DFT results

a-In-Ga-Zn-O (In:Ga:Zn = 2:1:3) containing an H_i defect (charge -1, H bonded to an O whose In neighbours lie at 2.17, 2.28, 2.46 Å, next O at 1.4 Å from the H) was studied in r2SCAN (remark: a learned potential made the glass; this method's wavenumbers just missed their lab check), where its O-H stretching frequency in the harmonic approximation equals 2098 cm-1, its bond length d(O-H) equals 1.051 Å and its net atomic charge of H from Bader analysis equals 0.62 e.

interstitial H in amorphous InGaZnO4 of low density (5.24 g/cm³) (charge -1, as a hydroxyl whose O is bonded to Ga at 2.02 Å, In at 2.18 Å, with the next O 1.64 Å from H) was studied in r2SCAN (remark: a learned potential made the glass; this method's wavenumbers just missed their lab check), where its O-H stretching frequency in the harmonic approximation equals 2989 cm-1, its bond length d(O-H) equals 1.002 Å and its net atomic charge of H from Bader analysis equals 0.62 e.

Within r2SCAN, a-In-Ga-Zn-O (In:Ga:Zn = 3:1:1) containing an H_i defect (q = -1, hydroxyl with O–Ga = 1.85 Å and O–In = 2.10 Å, next O at 1.75 Å from H) (remark: a learned potential made the glass; this method's wavenumbers just missed their lab check) is found to have an O-H stretching frequency in the harmonic approximation of 3089 cm-1, a bond length d(O-H) of 0.997 Å and a net atomic charge of H from Bader analysis of 0.65 e.

Within r2SCAN, a-In-Ga-Zn-O (In:Ga:Zn = 1:3:2) containing an H_i defect (q = -1, hydroxyl with O–Zn = 1.93 Å and O–In = 2.13 Å, next O at 1.78 Å from H) (remark: a learned potential made the glass; this method's wavenumbers just missed their lab check) is found to have an O-H stretching frequency in the harmonic approximation of 3440 cm-1, a bond length d(O-H) of 0.979 Å and a net atomic charge of H from Bader analysis of 0.61 e.

Within r2SCAN, interstitial H in amorphous In-Ga-Zn oxide (In:Ga:Zn = 3:1:2) (charge +1, as a hydroxyl whose O is bonded to Zn at 2.08 Å, In at 2.16 Å, with the next O 1.97 Å from H) (remark: a learned potential made the glass; this method's wavenumbers just missed their lab check) is found to have an O-H stretching frequency in the harmonic approximation of 3501 cm-1, a bond length d(O-H) of 0.976 Å and a net atomic charge of H from Bader analysis of 0.57 e.

Within r2SCAN, interstitial H in amorphous In-Zn oxide (In:Zn = 1:3) (charge +1, as a hydroxyl whose O is bonded to Zn at 1.98 Å, Zn at 2.09 Å, Zn at 2.13 Å, with the next O 1.51 Å from H) (remark: a learned potential made the glass; this method's wavenumbers just missed their lab check) is found to have an O-H stretching frequency in the harmonic approximation of 2518 cm-1, a bond length d(O-H) of 1.026 Å and a net atomic charge of H from Bader analysis of 0.61 e.

Within r2SCAN, a-In-Ga-Zn-O (In:Ga:Zn = 2:1:1) containing an H_i defect (q = -1, H attached to an O that binds Zn at 2.13 Å, In at 2.26 Å and In at 2.31 Å, with the second-nearest O 1.58 Å from H) (remark: a learned potential made the glass; this method's wavenumbers just missed their lab check) is found to have an O-H stretching frequency in the harmonic approximation of 2723 cm-1, a bond length d(O-H) of 1.017 Å and a net atomic charge of H from Bader analysis of 0.61 e.

Within r2SCAN, interstitial H in amorphous In-Ga-Zn oxide (In:Ga:Zn = 10:1:1) (charge -1, as a hydroxyl whose O is bonded to Zn at 2.09 Å, In at 2.16 Å, In at 2.30 Å, with the next O 1.69 Å from H) (remark: a learned potential made the glass; this method's wavenumbers just missed their lab check) is found to have an O-H stretching frequency in the harmonic approximation of 3230 cm-1, a bond length d(O-H) of 0.987 Å and a net atomic charge of H from Bader analysis of 0.61 e.

Within r2SCAN, hydrogen interstitial (H_i) in amorphous Ga-Zn oxide with Ga:Zn = 5:1 (q = +1, hydroxyl with O–Ga = 1.88 Å and O–Zn = 1.97 Å, next O at 2.19 Å from H) (remark: a learned potential made the glass; this method's wavenumbers just missed their lab check) is found to have an O-H stretching frequency in the harmonic approximation of 3669 cm-1, a bond length d(O-H) of 0.969 Å and a net atomic charge of H from Bader analysis of 0.60 e.

interstitial H in amorphous In-Ga-Zn oxide (In:Ga:Zn = 1:1:4) (charge +1, as a hydroxyl whose O is bonded to Ga at 1.90 Å, Zn at 2.04 Å, with the next O 1.89 Å from H) was studied in r2SCAN (remark: a learned potential made the glass; this method's wavenumbers just missed their lab check), where its O-H stretching frequency in the harmonic approximation equals 3441 cm-1, its bond length d(O-H) equals 0.981 Å and its net atomic charge of H from Bader analysis equals 0.61 e.

hydrogen interstitial (H_i) in amorphous In-Zn oxide with In:Zn = 1:5 (charge -1, H bonded to an O whose Zn neighbours lie at 2.00, 2.03, 2.08 Å, next O at 1.61 Å from the H) was studied in r2SCAN (remark: a learned potential made the glass; this method's wavenumbers just missed their lab check), where its O-H stretching frequency in the harmonic approximation equals 2866 cm-1, its bond length d(O-H) equals 1.008 Å and its net atomic charge of H from Bader analysis equals 0.61 e.

H_i in a-Ga2O3 (in charge state +1, bonded as H–O(Ga)2 with O–Ga distances 1.92, 2.15 Å, next O 2.42 Å from H) was studied in r2SCAN (remark: a learned potential made the glass; this method's wavenumbers just missed their lab check), where its O-H stretching frequency in the harmonic approximation equals 3706 cm-1, its bond length d(O-H) equals 0.968 Å and its net atomic charge of H from Bader analysis equals 0.57 e.

Within r2SCAN, interstitial H in amorphous In-Ga-Zn oxide (In:Ga:Zn = 2:1:2) (charge -1, as a hydroxyl whose O is bonded to Zn at 1.92 Å, In at 2.45 Å, In at 2.60 Å, with the next O 1.73 Å from H) (remark: a learned potential made the glass; this method's wavenumbers just missed their lab check) is found to have an O-H stretching frequency in the harmonic approximation of 3182 cm-1, a bond length d(O-H) of 0.992 Å and a net atomic charge of H from Bader analysis of 0.62 e.

Within r2SCAN, hydrogen interstitial (H_i) in amorphous In-Ga oxide with In:Ga = 1:2 (q = +1, hydroxyl with O–Ga = 1.86 Å and O–In = 2.28 Å, next O at 2.23 Å from H) (remark: a learned potential made the glass; this method's wavenumbers just missed their lab check) is found to have an O-H stretching frequency in the harmonic approximation of 3602 cm-1, a bond length d(O-H) of 0.973 Å and a net atomic charge of H from Bader analysis of 0.61 e.

a-In-Ga-Zn-O (In:Ga:Zn = 4:2:3) containing an H_i defect (+1 charge state, OH with O bonded to Zn×2 (2.02/2.05 Å) and In (2.30 Å), d(H···O) = 1.68 Å to the next O) was studied in r2SCAN (remark: a learned potential made the glass; this method's wavenumbers just missed their lab check), where its O-H stretching frequency in the harmonic approximation equals 3158 cm-1, its bond length d(O-H) equals 0.993 Å and its net atomic charge of H from Bader analysis equals 0.61 e.

Within r2SCAN, hydrogen interstitial (H_i) in amorphous Ga-Zn oxide with Ga:Zn = 1:5 (q = +1, H attached to an O that binds Ga at 1.90 Å, Zn at 2.08 Å and Zn at 2.26 Å, with the second-nearest O 1.61 Å from H) (remark: a learned potential made the glass; this method's wavenumbers just missed their lab check) is found to have an O-H stretching frequency in the harmonic approximation of 2797 cm-1, a bond length d(O-H) of 1.012 Å and a net atomic charge of H from Bader analysis of 0.63 e.

a-In-Ga-Zn-O (In:Ga:Zn = 2:2:1) containing an H_i defect (+1 charge state, OH with O bonded to Ga×2 (1.97/1.99 Å) and Zn (2.37 Å), d(H···O) = 1.69 Å to the next O) was studied in r2SCAN (remark: a learned potential made the glass; this method's wavenumbers just missed their lab check), where its O-H stretching frequency in the harmonic approximation equals 3200 cm-1, its bond length d(O-H) equals 0.990 Å and its net atomic charge of H from Bader analysis equals 0.61 e.

Within r2SCAN, interstitial H in amorphous In-Zn oxide (In:Zn = 1:2) (charge +1, as a hydroxyl whose O is bonded to In at 2.09 Å, In at 2.17 Å, with the next O 1.81 Å from H) (remark: a learned potential made the glass; this method's wavenumbers just missed their lab check) is found to have an O-H stretching frequency in the harmonic approximation of 3412 cm-1, a bond length d(O-H) of 0.980 Å and a net atomic charge of H from Bader analysis of 0.61 e.

interstitial H in amorphous In-Ga oxide (In:Ga = 2:1) (charge -1, as a hydroxyl whose O is bonded to In at 2.09 Å, In at 2.35 Å, In at 2.53 Å, with the next O 1.72 Å from H) was studied in r2SCAN (remark: a learned potential made the glass; this method's wavenumbers just missed their lab check), where its O-H stretching frequency in the harmonic approximation equals 3487 cm-1, its bond length d(O-H) equals 0.974 Å and its net atomic charge of H from Bader analysis equals 0.58 e.

a-In-Ga-Zn-O (In:Ga:Zn = 1:1:2) containing an H_i defect (q = +1, hydroxyl with O–Ga = 1.87 Å and O–In = 2.16 Å, next O at 1.56 Å from H) was studied in r2SCAN (remark: a learned potential made the glass; this method's wavenumbers just missed their lab check), where its O-H stretching frequency in the harmonic approximation equals 2856 cm-1, its bond length d(O-H) equals 1.007 Å and its net atomic charge of H from Bader analysis equals 0.63 e.

hydrogen interstitial (H_i) in amorphous In-Zn oxide with In:Zn = 2:1 (q = +1, H attached to an O that binds Zn at 2.14 Å, In at 2.17 Å and In at 2.22 Å, with the second-nearest O 2.07 Å from H) was studied in r2SCAN (remark: a learned potential made the glass; this method's wavenumbers just missed their lab check), where its O-H stretching frequency in the harmonic approximation equals 3475 cm-1, its bond length d(O-H) equals 0.980 Å and its net atomic charge of H from Bader analysis equals 0.61 e.

Within r2SCAN, hydrogen interstitial (H_i) in amorphous Ga-Zn oxide with Ga:Zn = 1:1 (q = -1, hydroxyl with O–Ga = 1.83 Å and O–Zn = 1.95 Å, next O at 1.59 Å from H) (remark: a learned potential made the glass; this method's wavenumbers just missed their lab check) is found to have an O-H stretching frequency in the harmonic approximation of 3059 cm-1, a bond length d(O-H) of 0.996 Å and a net atomic charge of H from Bader analysis of 0.64 e.

Within r2SCAN, a-In-Ga-Zn-O (In:Ga:Zn = 5:1:6) containing an H_i defect (hydroxyl O bridging two Zn at 2.05 and 2.24 Å and one In at 2.15 Å, 2.27 Å between H and the next-closest O, defect in the -1 state) (remark: a learned potential made the glass; this method's wavenumbers just missed their lab check) is found to have an O-H stretching frequency in the harmonic approximation of 3585 cm-1, a bond length d(O-H) of 0.974 Å and a net atomic charge of H from Bader analysis of 0.57 e.

hydrogen interstitial (H_i) in amorphous In-Ga oxide with In:Ga = 1:1 (charge -1, H bonded to an O whose In neighbours lie at 2.13, 2.26, 2.56 Å, next O at 1.97 Å from the H) was studied in r2SCAN (remark: a learned potential made the glass; this method's wavenumbers just missed their lab check), where its O-H stretching frequency in the harmonic approximation equals 3485 cm-1, its bond length d(O-H) equals 0.979 Å and its net atomic charge of H from Bader analysis equals 0.61 e.